At the r2SCAN level, LaMnPb$_2$Ti (#119) (remark: not the ground state; doubtful) shows a heat of formation of -0.30 eV/atom.
According to LDA, C$_2$H$_2$BClF$_3$N (#2) (at 0.5 GPa) has a calculated minimum direct band gap of 4.373 eV.
According to HSE06, Mo$_2$Nb$_2$Ti$_3$ (#12) has a calculated bandgap of 0.00 eV.
According to HSE06, Au$_2$Ga$_2$Pd$_3$ (#12) (-3% uniaxial strain along [001]) (remark: doubtful: the cells may differ in a second way, such as a distortion that only some of them made, so their differences needn't come from the stated change) has a volume of 16.0 Å3/atom.
At the BEEF-vdW level, AuCuIn2Bi4 (P3m1) shows a volume of 29.5 Å3/atom.
At the PET-OMat-S (machine-learned potential) level, Fe$_6$GeRu (#123) (remark: without LO-TO splitting) shows a highest-frequency Γ mode without LO–TO splitting of 285 cm⁻¹.
According to PET-OMat-S (machine-learned potential), InRu$_4$Ti (#216) (remark: without LO-TO splitting) has a highest-frequency Γ mode without LO–TO splitting of 322 cm⁻¹.
At the HSE06 level, Co$_2$Rh (#227) shows a net spin moment of 1.63 μ_B/atom.
At the r2SCAN+SOC level, AgMgSe$_4$Zn$_2$ (#40) shows a volume of 24.4 Å3/atom.
At the r2SCAN level, ZrGeSiN4 (Imma) shows a longest N bond length in the first coordination shell of 2.186 Å.
According to PBEsol, Al$_5$Co$_2$IrNi$_2$ (#38) has a volume of 12.0 Å3/atom.
At the MS1 level, Bi$_2$O$_6$Sr (#162) shows a median of the optical transition energies of 7.139 eV.
According to r2SCAN, Cr$_6$N (#162) has a density of states within about 0.2 eV of the Fermi energy of 1.050 states/eV per atom.
According to PBEsol+DMFT, Fe2Co2Pd5Au3 (Cm) has a calculated bandgap of 0.00 eV.
At the HSE06 level, La$_4$PSnTe$_2$ (#10) shows a bulk modulus K of 58 GPa.
According to r2SCAN, KMn$_3$O$_6$ (#12) has a K-site bond length averaged over the 6 nearest neighbours of 2.753 Å.
At the r2SCAN level, Cu$_6$Se (#166) shows a ρ of 8.343 g/cm^3, an average nearest-neighbor distance of 2.455 Å, an a of 4.035 Å, a unit-cell parameter c of 19.49 Å and a Cu-site bond length averaged over the 14 nearest neighbours of 2.737 Å.
According to HSE06, Ir$_4$Mg$_3$Nb (#139) has a density of states within about 0.4 eV of the Fermi energy of 0.211 states/eV per atom.
At the MACE-MPA-0 (machine-learned potential) level, B$_2$HfO$_6$Pb (#148) (remark: without LO-TO splitting) shows a highest-frequency Γ mode without LO–TO splitting of 1167 cm⁻¹.
According to MACE-MPA-0+D3(BJ) (machine-learned potential), CdK$_2$O$_4$Ti (#82) (+2.25% shear strain between [001] and [110]) has a ΔE vs. the undeformed cell of 0.670 meV/atom and a shearing stress of 0.534 GPa.
At the TPSS level, D019 Co$_3$Mo shows a density of states within about 0.2 eV of the Fermi energy of 0.681 states/eV per atom, a spin polarization near the Fermi level of -12.30 % and a highest spin magnetic moment among all atomic sites of 0.412 μB.
According to PBEsol, C$_3$MoTaTi$_2$ (#2) (P-1 order with 80% unlike pairs) has a calculated bandgap of 0.00 eV.
According to MACE-MPA-0 (machine-learned potential), LuScSi (I4/mmm) has a min. optical phonon freq. at Γ (imag. as negative) of 63.16 cm⁻¹.
According to MACE-MPA-0 (machine-learned potential), Ni3O8 (R-3) has a min. optical phonon freq. at Γ (imag. as negative) of 172.6 cm⁻¹.